Simulation summary

[r2SCAN] infinite-layer SrFeO2, (112) face: ionisation energy = 3.80 eV